DFT results

At the optB86b-vdW level, HfSSe on ZrS₂ with the Se plane at the interface (Se-Hf-S upward), AbC BcA stacking (site letters run upward, cations lowercase and anions uppercase, layers constrained to equal in-plane lattice constants) (remark: not checked against measurements; sensitive to the choice of valence shells) shows an E − E(AbC AbC) of 28.84 meV per unit cell and a distance from the top atomic plane of the lower layer to the bottom atomic plane of the upper layer of 3.132 Å.

At the rev-vdW-DF2 level, parallel bilayer of ZnBr₂ in the CdI₂ structure on ZrSe₂, stacking AbC–BcA (site letters run upward, cations lowercase and anions uppercase, layers constrained to equal in-plane lattice constants) (remark: not checked against measurements; sensitive to the choice of valence shells) shows an E − E(AbC AbC) of 13.59 meV per unit cell and a distance from the top atomic plane of the lower layer to the bottom atomic plane of the upper layer of 3.214 Å.

According to r2SCAN+rVV10, a parallel bilayer of CdCl2 on SnSe2 in AbC CaB stacking (sites lettered from the bottom, anions in capitals, strained to a common lattice) (remark: not checked against measurements) has an E − E(AbC AbC) of 61.61 meV per unit cell, a distance from the top atomic plane of the lower layer to the bottom atomic plane of the upper layer of 3.785 Å and a dipole potential step (upper vacuum relative to lower vacuum) of 33.2 mV.

At the HSE06-D3(BJ) on r2SCAN+rVV10 geometries level, a monolayer of MgCl₂ stacked on an identically oriented HfS₂ monolayer in the AbC BcA arrangement (site letters run upward, cations lowercase and anions uppercase, layers constrained to equal in-plane lattice constants) (remark: not checked against measurements; sensitive to the layer spacing, which this method didn't relax) shows an E − E(AbC AbC) of 9.93 meV per unit cell.

At the LDA level, ZrSSe on SnSe₂ with the S plane at the interface (S-Zr-Se upward), AbC BcA stacking (site letters run upward, cations lowercase and anions uppercase, layers constrained to equal in-plane lattice constants) (remark: not checked against measurements) shows an E − E(AbC AbC) of 26.16 meV per unit cell, a distance from the top atomic plane of the lower layer to the bottom atomic plane of the upper layer of 2.955 Å, a dipole potential step (upper vacuum relative to lower vacuum) of -16.1 mV, an in-plane rigid-layer mode frequency of 9.7 1/cm and a LB mode frequency (rigid-layer approximation) of 30.5 1/cm.

According to optB86b-vdW, a bilayer of BiTeCl (Te-Bi-Cl from the bottom) in AbC BcA stacking (sites labeled bottom to top, uppercase for anions and lowercase for cations) (remark: not checked against measurements; sensitive to the choice of valence shells) has an E − E(AbC AbC) of 6.63 meV per unit cell and a distance from the top atomic plane of the lower layer to the bottom atomic plane of the upper layer of 3.039 Å.

At the r2SCAN+rVV10 level, a parallel bilayer of CaI2 with its upper layer shifted 5/6 of the cell's long diagonal from AbC CaB stacking (sites lettered from the bottom, anions upper-case, AbC AbC at 1/3) (remark: not checked against measurements) shows an E − E(AbC AbC) of 47.45 meV per unit cell and a distance from the top atomic plane of the lower layer to the bottom atomic plane of the upper layer of 3.946 Å.

At the r2SCAN+rVV10 level, a two-layer SnSSe on ZrS₂ heterostructure in the AbC CaB stacking, with S-Sn-Se sequence from the bottom in the top layer (site letters run upward, cations lowercase and anions uppercase, layers constrained to equal in-plane lattice constants) (remark: not checked against measurements) shows an E − E(AbC AbC) of 76.73 meV per unit cell, a distance from the top atomic plane of the lower layer to the bottom atomic plane of the upper layer of 3.660 Å and a dipole potential step (upper vacuum relative to lower vacuum) of 401.1 mV.

According to r2SCAN+rVV10, a bilayer of BiTeBr (Br-Bi-Te from the bottom) on BiTeBr (Te-Bi-Br from the bottom) midway between AbC AbC and AbC BcA stacking (sites lettered from the bottom, anions in capitals) (remark: not checked against measurements) has an E − E(AbC AbC) of 17.92 meV per unit cell and a distance from the top atomic plane of the lower layer to the bottom atomic plane of the upper layer of 3.145 Å.